Formula & Functional & Remark & Result \\
\hline
LaAl0.75Lu0.25O3/Sr0.5Pb0.5Ti0.5Ge0.5O3 heterostructure grown on SrTiO3(001) & a dielectric-dependent hybrid + SOC & this method failed a lab check: barrier for electrons & barrier height for electrons going from LaAl0.75Lu0.25O3 to Sr0.5Pb0.5Ti0.5Ge0.5O3 -1.908 eV \\
Ba0.5Pb0.5TiO3/CaHf0.5Ti0.5O3 heterostructure grown on CaHf0.5Ti0.5O3(001) & a dielectric-dependent hybrid + SOC & - & barrier height for holes going from Ba0.5Pb0.5TiO3 to CaHf0.5Ti0.5O3 1.266 eV; computed energy gap of Ba0.5Pb0.5TiO3 2.461 eV; computed energy gap of CaHf0.5Ti0.5O3 4.917 eV \\
VB2 in contact with ZnTe (001) & r2SCAN & - & γ_int 1.92 J/m^2 \\
P6/mmm LaGa2(10-12) on P-4m2 InGaP2(100) [zincblende (110)] & r2SCAN+rVV10 with HSE06 band edges & this method failed a lab check: a barrier's change between two metals on one substrate & electron injection barrier 1.09 eV; hole injection barrier 0.69 eV \\